First-principles data

monoclinic tungsten trioxide (space group P2_1/c, #14)
functional: Boltzmann equation in r2SCAN+U
share of the lattice thermal conductivity that is tunnelling between modes at 300 K by the Boltzmann equation in r2SCAN+U: 11.01 %
ratio of the lattice thermal conductivity in r2SCAN+U at 300 K in the best direction to that in the worst: 1.87
lattice thermal conductivity in r2SCAN+U at 300 K in the worst direction: 5.50 W/(m K)
mean width of the phonons, as a share of their frequency, in r2SCAN+U at 300 K: 1.8 %
mean lattice thermal conductivity at 300 K by the Boltzmann equation in r2SCAN+U: 7.33 W/(m K)

B1 lithium hydride
functional: HSE06
calculated least direct gap: 3.97 eV

Sc3MgIn4 (space group I4/mmm)
functional: Meep, on r2SCAN+rVV10
wire-grid extinction ratio at 248 nm: 27.8 dB
wire-grid transmittance at 248 nm: 53 %

CaZn5 (space group P6/mmm)
functional: r2SCAN
density: 5.97 g/cm³
energy above competing phases: -20 meV/atom
cohesive energy: 1.84 eV/atom
states at Fermi level: 0.31 per eV per atom

Ge2Te3 (space group C2/m, #12)
functional: r2SCAN+rVV10
volume: 35 Å³/atom

MgHfF6 (space group Fm-3m)
functional: r2SCAN
volume: 16 Å³/atom

LaNiO4 (space group P-1, #2)
functional: r2SCAN+U
energy of formation: -1.9 eV/atom

double perovskite strontium magnesium tungstate (space group I4/m, #87)
functional: HSE06
energy of formation: -2.8 eV/atom

Pd4Sc3Ti (space group P4/mmm, #123)
functional: r2SCAN
width of the hyperbolic range of photon energy: 0.00 eV
chroma C*: 23
lightness L*: 69
redness a*: 15
yellowness b*: 17
least plasma energy over polarisations: 2.80 eV

orthorhombic lanthanum gallate
functional: r2SCAN
net moment: 0.0 μB/atom

ScAl3N4 (space group Cm)
functional: a thermal average over PBEsol's bands (fitted to HSE06's)
electrons' conductivity mass on HSE06's bands: 0.328 mₑ

GeO8P2Sr (space group C2/m, #12)
functional: r2SCAN
energy of formation: -2.5 eV/atom

Dy3BiO3 (space group C2/m)
functional: r2SCAN+rVV10
energy of formation: -3.1 eV/atom

Ca2O4Zr (space group Pbam, #55)
functional: r2SCAN
highest vibration at Γ, without the longitudinal shift: 653 cm⁻¹
strongest Raman line between 120 and 400 cm⁻¹: 351 cm⁻¹
scattering efficiency of the strongest Raman line between 120 and 400 cm⁻¹: 32.0 10⁻⁹ per cm and steradian
share of the strongest Raman line between 120 and 400 cm⁻¹ in the spectrum's area: 14 %
scattering efficiency of all the Raman lines between 120 and 400 cm⁻¹, longitudinal ones aside: 105.5 10⁻⁹ per cm and steradian

DyLi3P2 (space group P-3m1, #164)
functional: r2SCAN
volume: 16 Å³/atom

epsilon-dititanium nitride, (310) surface plane
functional: r2SCAN
surface energy: 2.6 J/m2